Calculated properties

Calculations on Al3NAs2 [No. 119] with r2SCAN yield a lowest optical phonon at the zone centre (negative if imaginary) of 95.33 cm⁻¹, a mean lattice thermal conductivity at 300 K of 23.41 W/(m K), a lattice thermal conductivity across the c axis at 300 K of 26.28 W/(m K) and a mean lattice thermal conductivity at 300 K with a single isotope of each element of 23.41 W/(m K).
Calculations on In3As2N [I-4m2] with PET-OMAD-S (machine-learned potential) yield a shear modulus (Hill average) of 28.57 GPa, a Young's modulus (Hill average) of 75.61 GPa, an elastic constant C11 of 122.5 GPa, an elastic constant C12 of 38.08 GPa, an elastic constant C13 of 58.37 GPa and an elastic constant C33 of 88.55 GPa.
Calculations on Zn2SiO4 [No. 164] with PBEsol yield an elastic constant C13 of 96.00 GPa, an elastic constant C33 of 331.7 GPa, an elastic constant C44 of 50.69 GPa, a Poisson's ratio (Hill average) of 0.390, a longitudinal speed of sound in a polycrystal of 6.048 km/s and a transverse speed of sound in a polycrystal of 2.571 km/s.
Calculations on Ta3Sn [No. 65] with LDA yield a density of states within about 0.4 eV of the Fermi level of 0.692 states/eV per atom.